First-principles data

* the reaction Ru(dmbd)(CO)3* → Ru(dmbd)(CO)2* + CO* on Ru(0001) precovered with 5.0 O per nm², 1.59 nm² cell, dmbd: 2,3-dimethylbutadiene: harmonic transition-state theory on rev-vdW-DF2 (remark: this method missed its lab check on clean surfaces' barriers; may be too fast, as any rise to the separated fragments isn't counted) log₁₀ of the forward rate constant kf (s⁻¹) at 200 °C 11.9, log₁₀ of the forward rate constant kf (s⁻¹) at 300 °C 12.1, log₁₀ of the forward rate constant kf (s⁻¹) at 400 °C 12.3, log10(reaction probability per collision from the gas) at 300 °C, site blocking by the layer ignored 0.0
* the reaction CHNH* → HCN* + H* on Mo(111): harmonic transition-state theory on rev-vdW-DF2 (remark: this method missed its lab check on barriers) log₁₀ of the forward rate constant kf (s⁻¹) at 200 °C 5.6, log₁₀ of the forward rate constant kf (s⁻¹) at 300 °C 6.9, log₁₀ of the forward rate constant kf (s⁻¹) at 400 °C 7.8, log₁₀(k_−1/s⁻¹), reverse step, per site with θ = 1 for each reacting adsorbate, T = 300 °C -0.5
* SiH2F* → SiHF* + H* on Rh(211): harmonic transition-state theory on rev-vdW-DF2 (remark: this method missed its lab check on barriers; a bond is so stretched that an adsorbate may be little more than its pieces) log₁₀ of the forward rate constant kf (s⁻¹) at 200 °C 13.0, log₁₀ of the forward rate constant kf (s⁻¹) at 300 °C 13.1, log₁₀ of the forward rate constant kf (s⁻¹) at 400 °C 13.1
* reaction Ir(EtCp)(chd)* + O* → Ir(cyclo[CH2CHCHCHCHCH])(EtCp)* + OH* on Ir(211), chd: 1,3-cyclohexadiene: harmonic transition-state theory on r2SCAN+rVV10//rev-vdW-DF2 (remark: the same calculation in rev-vdW-DF2 missed its lab check on barriers; a much lower path may exist) 200 °C forward rate constant per site at unit coverages, log10(k/s⁻¹) -6.8, 300 °C forward rate constant per site at unit coverages, log10(k/s⁻¹) -3.4, 400 °C forward rate constant per site at unit coverages, log10(k/s⁻¹) -1.1, log₁₀(k_−1/s⁻¹), reverse step, per site with θ = 1 for each reacting adsorbate, T = 300 °C -13.5